Computed values

According to RPBE, the Ti_Co substitutional defect at the Σ11 (113) symmetric [1-10]-tilt grain boundary in fluorite CoSi2 (area per solute atom of 0.94 nm²) (remark: not checked against measurements; the fracture surfaces are metastable) has a Rice-Wang embrittlement energy per solute atom, signed negative for embrittlers and positive for cohesion enhancers, solute not redistributed after cleavage of -0.61 eV.
At the r²SCAN + one-dimensional multiphonon theory with HSE06 coupling level, a V_Ga-Mn_Ga pair in hexagonal gallium(III) nitride (spin state with total moment 3 μB for defect charge -2 and 4 μB for defect charge -3) (remark: such values missed their lab check badly, and real capture can be far faster) shows a direct MPE electron capture cross section at 300 K (initial charge -2) of 5.5e-20 cm².
According to HSE06, a V_Ge-N_Ge pair in germanium-I (spin state with total moment 1 μB for defect charge -2 and 0 μB for defect charge -3) (remark: depends on the cell's size; such values missed their lab check) has a Franck–Condon shift dFC in charge state -2, from the geometry of charge state -3 of 0.08 eV, a Huang–Rhys factor for lattice relaxation after the charge-state change -3 → -2, evaluated in charge state -2 of 7.1, an effective phonon frequency ħΩ for charge state -2 in the -2/-3 configuration coordinate diagram of 11 meV, a Franck–Condon shift dFC in charge state -3, from the geometry of charge state -2 of 0.11 eV, a Huang–Rhys factor for lattice relaxation after the charge-state change -2 → -3, evaluated in charge state -3 of 10 and an effective phonon frequency ħΩ for charge state -3 in the -2/-3 configuration coordinate diagram of 11 meV.
At the PBEsol + transition-state theory with r²SCAN vibrations level, the point defect Si_i in orthorhombic TiSi2 (titanium disilicide) in Cmcm (remark: the same calculation in r2SCAN missed its lab check on diffusion in compounds) shows a log10(D_defect,b / cm² s⁻¹) at 300 °C of -13.0.
According to HSE06, an O vacancy near the interface of amorphous Al2O3 on amorphous In3GaZn2O8 (6.8 Å into the amorphous In3GaZn2O8 from interface 1, at a site bonded to 1 Ga + 1 In + 2 Zn) (remark: one site in one model; shallow levels aren't counted; includes a wider rearrangement of the stack; a lower structure may be missing) has a charge state stable throughout the band gap of amorphous In3GaZn2O8 of 2 e.
According to rev-vdW-DF2, SF4 on (1×1)-H/Ru(0001), H at fcc sites (0.99 intact molecules per nm²) (remark: not checked against measurements) has an adsorption energy (negative if bound) of -0.25 eV.
At the PBEsol on HSE06 geometries level, C on O's site next to Sn on Si's site in α-quartz SiO2 in P3221 (charge -1, spin 1/2, about C1 symmetry) shows a total spin population on the C atoms of 0.80 electrons, a total spin population on the O atoms of 0.13 electrons, a total spin population on the Si atoms of 0.04 electrons and a total spin population on the Sn atoms of 0.03 electrons.
According to unimolecular rate theory on PBE0-D3(BJ), gaseous Ir(CH2CHCHCH2)Cp (N2 bath gas at 100 Pa, reactant at 10 Pa) (remark: the same calculation in ωB97M-V missed its lab check on main-group rates; the fastest channel needs a change of spin, so may be far slower) has a log10 of the upper limit to the total single-step unimolecular decomposition rate in s⁻¹ at 100 °C of -38.8, a log10 of the upper limit to the total single-step unimolecular decomposition rate in s⁻¹ at 200 °C of -26.9, a log10 of the upper limit to the total single-step unimolecular decomposition rate in s⁻¹ at 300 °C of -19.2, a log10 of the upper limit to the total single-step unimolecular decomposition rate in s⁻¹ at 400 °C of -13.7 and a lower-limit temperature for total one-step unimolecular decomposition at 0.01 s⁻¹ of 780 °C.
According to r²SCAN + T-matrix and Boltzmann transport, the point defect Sn_Ga in rhombohedral ZnInGaO4 (indium gallium zinc oxide) in R3m (ordered structure, +1 charge state, defect concentration 1×10²⁰ cm⁻³, electron-phonon scattering neglected) (remark: this method missed its lab check on dopants that give free carriers; the defect's scattering is probably a little low; the real, disordered material conducts heat much less well) has an average rate of phonon scattering by defects at 0.5 THz from bond-stiffness changes alone of 0.0026 ns⁻¹, an average rate of phonon scattering by defects at 1 THz from bond-stiffness changes alone of 0.042 ns⁻¹, an average rate of phonon scattering by defects at 1.5 THz from bond-stiffness changes alone of 0.23 ns⁻¹, an average rate of phonon scattering by defects at 2 THz from bond-stiffness changes alone of 0.83 ns⁻¹, an average rate of phonon scattering by defects at 3 THz from bond-stiffness changes alone of 20 ns⁻¹ and an average rate of phonon scattering by defects at 4 THz from bond-stiffness changes alone of 10 ns⁻¹.
According to r²SCAN+rVV10//rev-vdW-DF2, SiBr2I2 adsorbed on Si-terminated TiSi(210) (axes b < c < a) (remark: the same calculation in rev-vdW-DF2 missed its lab check on binding energies; an adsorbate has partly split; some starts fell apart, so it may be short-lived) has a harmonic-oscillator adsorption free energy at 10 Pa, 200 °C of -0.71 eV, a harmonic-oscillator adsorption free energy at 10 Pa, 300 °C of -0.45 eV and a harmonic-oscillator adsorption free energy at 10 Pa, 400 °C of -0.18 eV.
At the scalar-relativistic r²SCAN level, the Li + N system (two neutral atoms in free space) (lowest state identified, spin-unrestricted SCF) shows a 2M_S at R = 1.2 Å of 2, a 2M_S at R = 1.3 Å of 2, a 2M_S at R = 1.4 Å of 2 and a 2M_S at R = 1.5 Å of 2.
According to rev-vdW-DF2, cyclo[CCH(O)CHCH2CHCH](ads) on Ir(211) has a nearest surface Ir distance from adsorbate O of 2.08 Å, a nearest surface Ir distance from adsorbate C of 2.08 Å, an O-C bond length of the adsorbed species of 1.44 Å and a length of the longest C-C bond within the adsorbed species of 1.53 Å.
At the RPBE//r²SCAN+rVV10 level, the reaction N-SiH2I* + H → N-SiH2* + HI (ligand's removal by a hydrogen atom; following N-H* + SiH2I2 → N-SiH2I* + HI; the grafted Si is bonded to one NH of the surface) on (0001) face of β-Si3N4 bearing 6.0 NH2 and 6.0 NH per 100 Å² (1.50 nm² supercell) (remark: not checked against measurements; no other adsorption site was searched) shows an E(pre-reaction complex) − E(surface) − E(gas-phase reactant) of 0.12 eV.
According to RPBE + Boltzmann transport with electron-phonon scattering, B2 CaTl (remark: the same calculation in r2SCAN missed its lab check) has a resistivity due to electron-phonon scattering at 295 K of 14.4 μΩ cm and a phonon-limited electron mean free path at 295 K, calculated as ρλ divided by the phonon-limited resistivity of 8.24 nm.
According to HSE06 on r²SCAN geometries, a Zn atom (bonded to 5 O at 1.97 to 2.13 Å) in amorphous In-Ga-Zn oxide (In:Ga:Zn = 3:1:1) (defect-free, quenched sample 2) (remark: such values missed their lab check; a learned potential made the glass) has a ⁶⁷Zn C_Q of 22.2 MHz.
According to r²SCAN+rVV10, the reaction Ru(tmm)(CO)3 → Ru(tmm)(CO)2* + CO (Ru(tmm)(CO)3 = tricarbonyl(trimethylenemethane)ruthenium) at a full inhibitor layer of acetic acid (bound by AcOH + OH* → C2H3O2* + H2O; 3.8 per nm²) on disordered RuO2 layer on Ru(0001), with 3.8 OH per nm² (a model of ruthenium's native oxide) (1.57 nm² cell) (remark: not checked against measurements; one patch of a glass that a learned potential made) has an energy of the separated products relative to the separated reactants of 0.51 eV.
At the LAK on r²SCAN geometries level, a Ga atom (bonded to 5 O; to 4 O without the defect; 2.51 Å from the defect) at interstitial H (charge -1; as a hydroxyl; nearest metals Ga at 2.5 Å, In at 2.7 Å, Ga at 2.8 Å, In at 3.0 Å and Zn at 3.1 Å) in a-InGaZnO (In:Ga:Zn = 1:1:2) (remark: such values missed their lab check; a learned potential made the glass; the structure isn't a minimum in HSE06; metals trap two of the electrons, and in HSE06 such forms are almost never as stable as charge +1; includes a lasting rearrangement of the glass) shows a ⁷¹Ga QCC (C_Q) of -25.8 MHz.
At the harmonic transition-state theory on RPBE//rev-vdW-DF2 level, adsorbed MoI4 + adsorbed H → adsorbed MoI3 + adsorbed HI on Si-terminated Mo3Si(110) (remark: the barrier may be too low, as DFT didn't follow the whole path) shows a log10 of the forward rate constant in site⁻¹ s⁻¹ at 200 °C and unit coverages of 1.9, a log10 of the forward rate constant in site⁻¹ s⁻¹ at 300 °C and unit coverages of 4.2, a log10 of the forward rate constant in site⁻¹ s⁻¹ at 400 °C and unit coverages of 5.8 and a log10(k_rev/s⁻¹) at 300 °C, per site at unit coverages of 3.7.
According to r²SCAN+rVV10 with PBEsol's Born charges and ε∞, perovskite-type KNbO3 (pseudomorphic (001) layer, in-plane strain εxx = εyy = 0%, R3m, pseudocubic axes b ≥ a, one domain, constant-strain conditions at 0 K) (remark: this method missed its lab check; the cell is polar, so this may be a frozen ferroelectric's response) has an out-of-plane εr between E = −1 and +1 MV/cm of 44.4, an induced polarization along the film normal at E = 1 MV/cm (stiffer bias polarity) of 3.19 μC/cm² and a dielectric energy storage density under 1 MV/cm perpendicular to the film for the stiffer field sign of 1.52 J/cm³.
At the LAK on r²SCAN geometries level, an In atom (bonded to 5 O at 2.10 to 2.28 Å) in a-InGaZnO (In:Ga:Zn = 2:1:2) (quenched, defect-free, sample ID 2) (remark: such values missed their lab check, which had only other elements; a learned potential made the glass) shows a ¹¹⁵In C_Q of -172 MHz.
At the scalar-relativistic Hartree-Fock level, the Al + Cl system (two neutral atoms in free space) (lowest electronic state obtained, classical binary collision, repulsive part of the potential only, energy in the centre-of-mass frame) (remark: not checked against measurements) shows a transport cross-section σtr at E = 100 eV of 3.08 Å², a transport cross-section σtr at E = 300 eV of 1.59 Å², a transport cross-section σtr at E = 1000 eV of 0.721 Å² and a transport cross-section σtr at E = 3000 eV of 0.294 Å².
At the HSE06 level, the point defect O_i in corundum (aluminum oxide) (charge -1, spin 1/2, about C2 symmetry, nucleus: O with 3 Al at 1.84 to 1.99 Å and 1 O at 1.86 Å, part of the defect and with the most spin, mean of 2 alike) (remark: this charge is never the stable one) shows an oxygen-17 hyperfine interaction tensor eigenvalue closest to zero of 23.2 MHz, an intermediate-magnitude principal value of the ¹⁷O hyperfine tensor of 23.7 MHz, a largest-magnitude principal value of the ¹⁷O hyperfine tensor of -228 MHz and a core-polarization contribution to the ¹⁷O isotropic hyperfine coupling constant of 71.0 MHz.
At the r2SCAN level, a S_Si-N_Si pair in diamond cubic silicon (charge 0, C3v symmetry, local vibrational mode: the only one, 2-fold degenerate) shows a wave number within the harmonic approximation of 673 cm-1, an ω_harm (64-site cell, 1 k-point) of 667 cm-1 and a harmonic LVM frequency (defect nitrogen as ¹⁵N instead of ¹⁴N) of 656 cm-1.
According to ωB97X-D3(BJ), gaseous IrH2Cl (name: chlorodihydridoiridium) has a harmonic wavenumber of normal mode 1 of 6 in order of increasing frequency of 421 cm-1, a harmonic wavenumber of normal mode 2 of 6 in order of increasing frequency of 496 cm-1, a harmonic wavenumber of normal mode 3 of 6 in order of increasing frequency of 531 cm-1, a harmonic wavenumber of normal mode 4 of 6 in order of increasing frequency of 781 cm-1, a harmonic wavenumber of normal mode 5 of 6 in order of increasing frequency of 2452 cm-1 and a harmonic wavenumber of normal mode 6 of 6 in order of increasing frequency of 2490 cm-1.
At the r²SCAN+rVV10 on r²SCAN geometries level, an extra Ga atom in amorphous In2O3 (charge +3, mean over cells) (remark: not checked against measurements; a learned potential made the glass) shows an Em (10 Å, from lowest-energy site) of 2.54 eV.
At the r2SCAN level, Cl segregated at the Σ9 (221)[1-10] symmetric tilt grain boundary in bcc Mo (most open Mo substitutional site, solute coverage 1/0.89 nm⁻²) (remark: this method missed its lab check; the solute relaxes over 1 Å off that site) shows an E_seg vs. substitutional solute in bulk Mo (E_seg < 0: segregation favored) of -2.00 eV.
At the r²SCAN with a full core hole level, an O atom (neighbours Ga at 1.90 Å (which has 3 O), Ga at 1.90 Å (4 O), Zn at 2.01 Å (4 O); 2.37 Å from the defect) at an O vacancy (charge 0; the missing O was bonded to 1 Ga and 3 Zn; nearest metals Zn at 2.1 Å, Zn at 2.1 Å, Zn at 2.5 Å, Ga at 2.6 Å and Ga at 3.1 Å) in a-InGaZnO (In:Ga:Zn = 1:3:6) (remark: such values missed their lab check; a learned potential made the glass) shows an O K-edge XANES onset shift (same atom, with defect minus without) of 0.29 eV and an O K-edge absorption centroid shift relative to the same atom without the defect of -0.23 eV.
At the ωB97M-V//ωB97X-D3(BJ) level, gaseous GeI4 (name: germanium tetraiodide) (remark: not checked against measurements; probably a little low, as the bonds to iodine come out too short) shows an electron affinity (vertical) of 1.78 eV and a first VDE of the corresponding monoanion of 2.99 eV.
At the CCSD(T)//ωB97X-D3(BJ) level, the gas-phase dissociative electron attachment e⁻ + SiCl2I → SiCl2 + I⁻ (remark: not checked against measurements) shows a thermochemical reaction threshold ΔE(0 K) of -1.64 eV.
According to PBE0-D3(BJ)//ωB97X-D3(BJ), the gas-phase dissociative ionization e⁻ + Ni(NMe2) → Ni + NMe2⁺ + 2 e⁻ (remark: not checked against measurements; the double hybrid and the other functionals disagree; a ground state's spin is unsure; the ion is taken intact, though it has a lower isomer) has a thermochemical reaction threshold ΔE(0 K) of 10.77 eV.
According to ωB97M-V//ωB97X-D3(BJ), gaseous MoO2(NMe2)2 (name: bis(dimethylamido)dioxomolybdenum) (remark: not checked against measurements) has a first vertical ionization energy of 8.26 eV, an IP_ad of 7.96 eV, an adiabatic electron affinity (AEA) of 1.11 eV and a first VDE of the corresponding monoanion of 1.97 eV.
According to r²SCAN+rVV10, Pca2_1 Hf0.5Zr0.5O2:(La,Si) with 12.5% La and 6.25% Si on the cation sublattice and 3.12% charge-compensating V_O on the O sublattice (stress-free, one Hf13Zr13La4Si2O62 SQS, monodomain, 1 = long axis, 3 = polarization direction with fluorite as the nonpolar reference) (remark: not checked against measurements) has an elastic stiffness C44 of 59 GPa, an elastic stiffness C55 of 49 GPa and an elastic stiffness C66 of 54 GPa.